Relaxed structures from a DFT study of Al(CH3)2Cp adsorbed on Al/Ru-terminated RuAl(110)

They can include metastable forms and reference structures, such as a clean host or a free molecule. Learned potentials proposed many of the starting structures, and made any amorphous part.

A slab (Al33C7H11Ru32), relaxed in rev-vdW-DF2 with the first 32 atoms held:
83
Lattice="10.3674 0 0 -3.4558 9.7744 0 0 0 25" pbc="T T F"
Ru 0.864 1.222 6
Al 3.456 1.222 6
Ru 6.048 1.222 6
Al 8.639 1.222 6
Al 0 3.665 6
Ru 2.592 3.665 6
Al 5.184 3.665 6
Ru 7.776 3.665 6
Ru -0.864 6.109 6
Al 1.728 6.109 6
Ru 4.32 6.109 6
Al 6.912 6.109 6
Al -1.728 8.553 6
Ru 0.864 8.553 6
Al 3.456 8.553 6
Ru 6.048 8.553 6
Al 0 0 8.116
Ru 2.592 0 8.116
Al 5.184 0 8.116
Ru 7.776 0 8.116
Ru -0.864 2.444 8.116
Al 1.728 2.444 8.116
Ru 4.32 2.444 8.116
Al 6.912 2.444 8.116
Al -1.728 4.887 8.116
Ru 0.864 4.887 8.116
Al 3.456 4.887 8.116
Ru 6.048 4.887 8.116
Ru -2.592 7.331 8.116
Al 0 7.331 8.116
Ru 2.592 7.331 8.116
Al 5.184 7.331 8.116
Ru 0.874 1.219 10.2
Al 3.465 1.215 10.2
Ru 6.051 1.221 10.214
Al 8.652 1.237 10.21
Ru 2.598 3.656 10.2
Al 5.195 3.678 10.214
Ru 7.769 3.677 10.222
Ru -0.878 6.112 10.222
Al 1.718 6.092 10.21
Ru 4.322 6.112 10.204
Al -1.736 8.538 10.214
Ru 0.865 8.55 10.214
Ru 6.046 8.55 10.204
Al 3.456 8.552 10.187
Al 0.003 3.664 10.285
Al 6.905 6.114 10.306
Ru 2.6 0 12.272
Al 5.174 0.006 12.347
Al 10.322 0.04 12.276
Al 1.725 2.445 12.277
Ru 4.322 2.436 12.272
Al 6.95 2.446 12.336
Al -1.712 4.876 12.284
Al 3.403 4.917 12.276
Al 0.01 7.293 12.336
Al 5.194 7.324 12.312
Ru 2.598 7.364 12.274
Ru 4.29 9.757 12.274
Ru 9.502 2.434 12.45
Ru 5.962 4.836 12.442
Ru -2.572 7.428 12.443
Ru 0.872 4.891 12.45
H 5.018 4.221 14.329
H -2.304 8.523 14.331
Al 7.388 5.772 14.372
C 0.074 2.7 14.477
C 0.933 3.913 14.477
C 9.072 3.118 14.557
C 0.084 5.066 14.558
C -1.342 4.614 14.833
H 0.439 1.757 14.89
H 1.944 3.882 14.89
H 8.32 2.473 15.016
C 5.734 4.8 14.975
H 0.443 5.99 15.016
C -2.613 7.655 14.975
H 5.106 5.526 15.514
H 6.861 8.005 15.514
H 6.116 4.035 15.671
H -1.764 7.548 15.671
H -1.499 4.725 15.938

A slab (Al33C7H11Ru32), relaxed in rev-vdW-DF2 with the first 32 atoms held:
83
Lattice="10.3674 0 0 -3.4558 9.7744 0 0 0 25" pbc="T T F"
Ru 0.864 1.222 6
Al 3.456 1.222 6
Ru 6.048 1.222 6
Al 8.639 1.222 6
Al 0 3.665 6
Ru 2.592 3.665 6
Al 5.184 3.665 6
Ru 7.776 3.665 6
Ru -0.864 6.109 6
Al 1.728 6.109 6
Ru 4.32 6.109 6
Al 6.912 6.109 6
Al -1.728 8.553 6
Ru 0.864 8.553 6
Al 3.456 8.553 6
Ru 6.048 8.553 6
Al 0 0 8.116
Ru 2.592 0 8.116
Al 5.184 0 8.116
Ru 7.776 0 8.116
Ru -0.864 2.444 8.116
Al 1.728 2.444 8.116
Ru 4.32 2.444 8.116
Al 6.912 2.444 8.116
Al -1.728 4.887 8.116
Ru 0.864 4.887 8.116
Al 3.456 4.887 8.116
Ru 6.048 4.887 8.116
Ru -2.592 7.331 8.116
Al 0 7.331 8.116
Ru 2.592 7.331 8.116
Al 5.184 7.331 8.116
Ru 0.872 1.21 10.201
Al 3.463 1.232 10.216
Ru 6.051 1.246 10.233
Al -0.011 3.639 10.212
Ru 2.59 3.674 10.208
Al 5.162 3.66 10.248
Ru 7.76 3.66 10.241
Ru -0.853 6.095 10.214
Al 1.728 6.115 10.187
Ru 4.31 6.117 10.205
Al 6.924 6.118 10.17
Al -1.726 8.537 10.218
Ru 6.044 8.548 10.204
Ru 0.861 8.551 10.213
Al 3.461 8.572 10.216
Al 8.647 1.219 10.287
Al 5.233 0.004 12.316
Al 1.687 2.46 12.289
Ru 0.886 4.916 12.269
Al 3.478 4.88 12.32
Ru 6.078 4.968 12.277
Ru 2.561 7.309 12.282
Ru 7.752 7.253 12.297
Al 5.139 7.365 12.325
Al -3.433 9.732 12.284
Ru -0.85 9.76 12.283
Ru 7.788 0 12.446
Ru -0.838 2.417 12.44
Ru 4.228 2.41 12.448
Al 6.91 2.438 12.379
Al -1.687 4.826 12.355
Al -0.025 7.334 12.355
Al 5.507 3.487 14.331
C 8.646 0.335 14.493
C 7.276 0.755 14.514
C 9.507 1.542 14.494
C 8.662 2.7 14.517
H 3.484 0.943 14.597
C 3.912 1.959 14.664
C 7.223 2.262 14.724
H 0.14 1.519 14.931
H 5.536 9.172 14.933
H 6.505 0.133 14.973
H 8.996 3.636 14.969
H 3.148 2.597 15.133
H 4.709 1.806 15.43
H 6.974 2.445 15.796
H 4.274 5.239 15.771
C 5.235 4.707 15.865
H 6.028 5.47 15.909
H 5.232 4.165 16.826

A slab (Al33C7H11Ru32), relaxed in rev-vdW-DF2 with the first 32 atoms held:
83
Lattice="10.3674 0 0 -3.4558 9.7744 0 0 0 25" pbc="T T F"
Ru 0.864 1.222 6
Al 3.456 1.222 6
Ru 6.048 1.222 6
Al 8.639 1.222 6
Al 0 3.665 6
Ru 2.592 3.665 6
Al 5.184 3.665 6
Ru 7.776 3.665 6
Ru -0.864 6.109 6
Al 1.728 6.109 6
Ru 4.32 6.109 6
Al 6.912 6.109 6
Al -1.728 8.553 6
Ru 0.864 8.553 6
Al 3.456 8.553 6
Ru 6.048 8.553 6
Al 0 0 8.116
Ru 2.592 0 8.116
Al 5.184 0 8.116
Ru 7.776 0 8.116
Ru -0.864 2.444 8.116
Al 1.728 2.444 8.116
Ru 4.32 2.444 8.116
Al 6.912 2.444 8.116
Al -1.728 4.887 8.116
Ru 0.864 4.887 8.116
Al 3.456 4.887 8.116
Ru 6.048 4.887 8.116
Ru -2.592 7.331 8.116
Al 0 7.331 8.116
Ru 2.592 7.331 8.116
Al 5.184 7.331 8.116
Ru 0.84 1.233 10.198
Al 3.442 1.218 10.198
Ru 6.043 1.219 10.204
Al 8.618 1.185 10.238
Ru 7.794 3.642 10.182
Al 0.027 3.692 10.245
Ru 2.589 3.675 10.225
Al 5.194 3.672 10.216
Ru -0.858 6.106 10.233
Ru 4.282 6.118 10.198
Al 6.904 6.087 10.198
Ru 0.89 8.544 10.218
Al -1.718 8.568 10.208
Ru 6.06 8.562 10.197
Al 1.719 6.109 10.279
Al 3.467 8.564 10.295
Al 5.198 7.3 12.178
Al 0.016 0.005 12.339
Ru 2.59 0.046 12.299
Ru 4.309 2.398 12.287
Al 6.885 2.449 12.296
Ru 9.469 2.431 12.276
Al 1.686 2.45 12.309
Al 3.492 4.855 12.277
Ru 6.079 4.874 12.309
Al 8.64 4.856 12.275
Ru 7.759 7.333 12.27
Al -0.024 7.382 12.256
Al 1.772 9.755 12.297
Ru 7.831 -0.001 12.494
Ru 0.892 4.88 12.555
Ru 2.54 7.3 12.594
H 7.584 1.087 14.374
C 0.041 5.997 14.357
C 1.002 7.153 14.358
C 2.141 5.094 14.514
Al 4.18 8.089 14.458
H -1.016 6.147 14.598
C 2.331 6.589 14.603
C 0.748 4.78 14.672
H 2.937 4.411 14.831
H 0.706 8.087 14.846
C 7.417 0.212 15.06
H 0.31 3.881 15.105
H 5.472 5.973 15.31
H 6.409 0.379 15.471
H 2.8 6.901 15.565
C 5.403 7.032 15.613
H 6.42 7.454 15.553
H 8.179 0.35 15.844
H 5.101 7.061 16.675

A slab (Al33C7H11Ru32), relaxed in rev-vdW-DF2 with the first 32 atoms held:
83
Lattice="10.3674 0 0 -3.4558 9.7744 0 0 0 25" pbc="T T F"
Ru 0.864 1.222 6
Al 3.456 1.222 6
Ru 6.048 1.222 6
Al 8.639 1.222 6
Al 0 3.665 6
Ru 2.592 3.665 6
Al 5.184 3.665 6
Ru 7.776 3.665 6
Ru -0.864 6.109 6
Al 1.728 6.109 6
Ru 4.32 6.109 6
Al 6.912 6.109 6
Al -1.728 8.553 6
Ru 0.864 8.553 6
Al 3.456 8.553 6
Ru 6.048 8.553 6
Al 0 0 8.116
Ru 2.592 0 8.116
Al 5.184 0 8.116
Ru 7.776 0 8.116
Ru -0.864 2.444 8.116
Al 1.728 2.444 8.116
Ru 4.32 2.444 8.116
Al 6.912 2.444 8.116
Al -1.728 4.887 8.116
Ru 0.864 4.887 8.116
Al 3.456 4.887 8.116
Ru 6.048 4.887 8.116
Ru -2.592 7.331 8.116
Al 0 7.331 8.116
Ru 2.592 7.331 8.116
Al 5.184 7.331 8.116
Ru 0.865 1.222 10.216
Ru 6.043 1.218 10.219
Al 8.64 1.225 10.215
Al 3.479 1.255 10.227
Al -0.007 3.667 10.202
Ru 2.59 3.66 10.219
Ru 7.756 3.671 10.234
Ru -0.857 6.117 10.188
Al 1.731 6.111 10.215
Ru 4.331 6.093 10.235
Al -1.744 8.53 10.157
Al 3.46 8.546 10.202
Ru 0.863 8.553 10.216
Ru 6.052 8.562 10.188
Al 5.175 3.653 10.281
Al 6.905 6.099 10.251
Al 5.149 0.025 12.33
Al 10.329 0.022 12.346
Al 1.763 2.419 12.33
Al 6.919 2.422 12.289
Ru -0.838 2.459 12.295
Al -1.722 4.944 12.281
Ru 0.851 4.867 12.299
Al 3.434 4.886 12.289
Al 0.034 7.301 12.346
Ru -2.531 7.417 12.304
Ru 2.597 7.361 12.295
Al 5.235 7.355 12.28
Ru -0.899 9.724 12.255
Ru 4.306 9.755 12.299
Ru 6.06 4.904 12.509
Ru 4.35 2.487 12.595
C 6.631 3.729 14.42
C 4.764 5.056 14.419
Al 3.136 0.768 14.535
C 5.454 2.8 14.5
C 4.273 3.64 14.498
C 6.188 5.083 14.624
H 7.637 3.398 14.696
H 4.12 5.898 14.694
H 6.773 5.906 15.033
H 5.54 1.911 15.129
H 3.403 3.428 15.124
H 1.173 2.447 15.182
H 1.917 9.25 15.183
C 1.714 1.612 15.659
C 0.947 9.48 15.658
H 0.962 0.832 15.873
H 0.463 8.51 15.868
H 4.596 0.189 16.632
H 2.108 1.958 16.631
